Simulation summary

PBEsol predicts that HfCuZn (P-6m2) has a computed band gap of 0.00 eV.

r2SCAN gives substitutional Ta on the Zr site (6-fold site) in C3PZr4 (P63/mmc) (1 in 24) a lattice constant a of 3.396 Å, a lattice constant c of 22.92 Å, a mean distance from the doped site to its 6 nearest neighbours of 2.325 Å and a change in volume per atom of -0.781 %.